Simulation summary

tantalum gallium carbide (Ta$_{4}$Ga$_{2}$C) [Pbam], (100)-oriented surface, thickness t = 10.8 Å | PBEsol | density of states within about 0.2 eV of the Fermi energy: 0.706 states/eV per atom
Hg-Tl compound HgTl [Pm$\bar{3}$m], (110)-oriented surface, thickness t = 10.6 Å | PBEsol (remark: doubtful) | work function: 3.86 eV
Rb-Mg-Bi compound RbMgBi [P4/nmm], (100)-oriented surface, thickness t = 7.4 Å | HSE06 | E$_{vac}$ − E$_{CBM}$: 2.88 eV
TmIr2 [Fd-3m], Zr substituting for Tm, 1 in 8 | PBEsol | density of states within about 0.4 eV of the Fermi energy: 2.639 states/eV per atom | spin polarization around the Fermi energy: -71.60 % | total magnetization of the cell: 11.04 μB | largest on-site spin moment: 1.446 μB
SiWO$_{5}$ [C2/c], substitutional antimony impurity at the silicon site, site fraction 1/4 | PBEsol | theoretical largest energy gap near the Fermi level: 1.924 eV | theoretical ε(lowest unoccupied) − ε(highest occupied): 0.071 eV
Ta3Mo13 [Pm-3m] | MACE-MPA-0 (machine-learned potential) | enthalpy of formation: -0.09 eV per atom
ordered Zr$_{0.5}$Ti$_{0.5}$Se$_{2}$ [C2/m], two-dimensional (2D) nanosheet, 2-layer slab | HSE06+D3(BJ) (remark: doubtful: this k-mesh is coarse for a metal) | ionisation energy: 5.76 eV
La2PTe [R-3m], neutral H interstitial, 28-atom cell | r2SCAN | largest displacement magnitude among host-lattice atoms: 0.135 Å
Sc-Ni-In compound Sc$_{3}$Ni$_{8}$In [P3m1] | optB86b-vdW (remark: doubtful: it includes the strain energy of another functional's geometry) | enthalpy of formation: -0.48 eV per atom
Ba3AlO5 [I4/mcm], Rb substituting for Ba (10-fold site), 1 in 24 | r2SCAN+SOC | density of states within about 0.4 eV of the Fermi energy: 0.844 states/eV per atom
hafnium zirconium gallium oxide (HfZr$_{9}$Ga$_{6}$O$_{2}$) [Amm2], two solute atoms near each other | optPBE-vdW | density of states within about 0.4 eV of the Fermi energy: 0.615 states/eV per atom
NbW3 [Fm-3m], neutral Nb-on-W antisite (next to 4 Nb and 4 W), 32-atom cell, W-rich | LAK (remark: doubtful: it includes the strain energy of another functional's geometry) | formation energy: 0.23 eV
alpha-OsP$_{4}$(010) surface [P2$_{1}$/c], thickness t = 14.0 Å | HISS | theoretical E$_{g}$^dir: 1.375 eV; vs experiment: bulk OsP4 (h, triclinic, P-1): band gap 0.6 eV (powder, 450 to 500 K, thermal gap, twice the resistivity activation energy, resistivity vs temperature)
scandium indium tin fluoride (ScInSnF$_{6}$) [P3] | vdW-DF-C09 | elastic modulus C$_{33}$: 26.76 GPa | elastic modulus C$_{44}$: 15.75 GPa | ν$_{H}$: 0.293
orthorhombic SiAs$_{2}$, substitutional gallium impurity at the silicon site (site 1 of 2), site fraction 1/16 | LDA | theoretical largest energy gap near the Fermi level: 0.568 eV | theoretical ε(lowest unoccupied) − ε(highest occupied): 0.000 eV
Hf-Pt-Pd compound HfPtPd$_{2}$ [I4/mmm], (100)-oriented surface, thickness t = 9.9 Å | HSE06 | work function: 4.27 eV
Sn3S4Se2 [C2/m], sheet, 2 layers | LDA | cleaving energy: 0.21 J/m^2
Ti$_{4}$InGeC$_{2}$(11$\bar{2}$0) surface [P$\bar{6}$m2], thickness t = 7.7 Å | HSE06 | density of states within about 0.2 eV of the Fermi energy: 0.352 states/eV per atom
zinc vanadium oxide (ZnVO$_{3}$) [Cmcm], (010)-oriented surface, thickness t = 15.2 Å | HSE06 | E$_{vac}$ − E$_{CBM}$: 3.84 eV
Ti5In2Sb [I4/mmm], neutral Sb vacancy, 32-atom cell, from the pure elements | r2SCAN+SOC (remark: doubtful: it includes the strain energy of another functional's geometry) | formation energy: 5.19 eV
LiAgSO4 [I-4], (100) surface, 7.6 Å film | HSE06 | theoretical E$_{g}$^dir: 4.703 eV
Na$_{4}$HF$_{3}$ [Pm$\bar{3}$m], substitutional calcium impurity at the sodium site (next to 4 F and 2 H), site fraction 1/16 | WC (remark: doubtful: it includes the strain energy of another functional's geometry) | ΔE$_{sub}$: 0.94 eV
Mn3SnN [Pm-3m] | PBEsol+DMFT | largest persistent d-electron local moment in the paramagnet: 1.334 μB | max. d-shell μ$_{inst}$: 2.344 μB
Cu2ZnHg3B2Se8 [C2] | r2SCAN (remark: doubtful: the gap is so narrow that the bands may be inverted) | hole effective mass (harmonic mean over directions): 0.129 m0
strontium zinc oxide (Sr$_{2}$Zn$_{3}$O$_{5}$) [Immm], (010)-oriented surface, thickness t = 4.2 Å | r2SCAN | ionisation energy: 4.98 eV
cadmium arsenide (CdAs$_{2}$) [I4$_{1}$22] | r2SCAN | theoretical largest energy gap near the Fermi level: 0.629 eV | theoretical ε(lowest unoccupied) − ε(highest occupied): 0.629 eV; vs experiment: band gap 1.0 eV (approximate value, crystalline)
Rb-Al-In-Ga compound Rb$_{4}$Al$_{2}$InGa$_{3}$ [Cm] | HSE06 | ΔE$_{mix}$ vs. Imm2 Rb$_{4}$Al$_{5}$In and Imm2 Rb$_{4}$InGa$_{5}$: -16.94 meV/atom
CoPt2Pd [P4/mmm] | EAM (force field) | bulk modulus B$_{0}$: 252 GPa
NaAg$_{2}$AsO$_{4}$(100) surface [I$\bar{4}$2m], thickness t = 4.9 Å | r2SCAN+D3(BJ)-ATM | specific surface energy: 0.74 J/m^2
Nb-Mn-Fe compound Nb$_{8}$Mn$_{5}$Fe$_{3}$ [Pm$\bar{3}$m] | r2SCAN | density of states within about 0.4 eV of the Fermi energy: 0.598 states/eV per atom | spin polarization around the Fermi energy: 28.64 % | largest on-site spin moment: 1.797 μB | ΔE$_{mix}$ vs. Pm$\bar{3}$m NbMn and Pm$\bar{3}$m NbFe: 16.76 meV/atom
ordered Ge$_{0.2}$Si$_{0.8}$C [C2], neutral carbon antisite on the silicon site (3-fold site), 40 atoms per supercell, pure elements as reference | r2SCAN | formation energy: 2.61 eV
SrSnO3 [Imma], V substituting for Sn, 1 in 6 | r2SCAN | total magnetization of the cell: 1 μB | largest on-site spin moment: 0.857 μB